First-principles data

Crystal	Space group	Method	net magnetization [μB per atom]
Pt14CoW	P4/mmm, No. 123	r2SCAN	0.0